Simulation summary

(0001) plane of graphite, one impact of a neutral 42 eV Ar atom, at normal incidence, aiming point 0.1 Å from the center of the largest gap between surface atoms, line of incidence 1.32 and 1.36 Å from two surface C atoms, substrate at 0 K, depths relative to the highest substrate atom, positive into the substrate by r2SCAN molecular dynamics (remark: one trajectory, not a mean) → projectile dNN (t = 57.5 fs) 2.67 Å, projectile dNN (t = 73.4 fs) 2.68 Å, projectile dNN (t = 88.4 fs) 3.00 Å, projectile dNN (t = 101.1 fs) 3.56 Å